Computed values

formula	system	theory	remark	result
the reaction SiClN(C(CH3)(NCH3))(CH3)* → SiN(C(CH3)(NCH3))(CH3)* + Cl* on Co/Si-terminated CoSi2(110)	-	harmonic transition-state theory on r2SCAN+rVV10//rev-vdW-DF2	the same calculation in rev-vdW-DF2 missed its lab check on barriers; the saddle is mainly another motion than the bond's breaking	base-10 logarithm of the forward reaction rate constant in s⁻¹ at 200 °C 1.7; base-10 logarithm of the forward reaction rate constant in s⁻¹ at 300 °C 3.6; base-10 logarithm of the forward reaction rate constant in s⁻¹ at 400 °C 5.0; log10 of the reverse rate coefficient in s⁻¹ per surface site at 300 °C, for unit coverages of the reacting species -1.4
reaction Al(N(CH3)2)(acac)* → Al(acac)* + N(CH3)2* on Al-terminated NiAl(100)	acac: acetylacetonate	r2SCAN+rVV10//rev-vdW-DF2	this method puts whole depositions too far uphill	reaction energy for separately adsorbed reactants and products 0.36 eV